First-principles data

With HSE06 hybrid DFT, we obtain for RhIrTaO6 (P4_2nm, tetragonal) a calculated smallest direct band-gap energy Eg,dir of 0.90 eV. With HSE06 hybrid DFT, we obtain for Fr2EuCl4 (I4/mmm) a calculated smallest direct band-gap energy Eg,dir of 2.61 eV and a calculated fundamental gap including spin–orbit effects of 2.31 eV. Calculations on AuCrSnS3 (Cmcm, orthorhombic) with HSE06 hybrid DFT yield a calculated smallest direct band-gap energy Eg,dir of 1.40 eV and a calculated fundamental gap including spin–orbit effects of 0.81 eV. With HSE06 hybrid DFT, we obtain for CsErHgS3 (Cmcm, orthorhombic) (remark: 4f levels left out) a calculated smallest direct band-gap energy Eg,dir of 3.06 eV, a calculated fundamental gap including spin–orbit effects of 3.04 eV and a calculated lowest direct bandgap including spin-orbit interaction of 3.04 eV.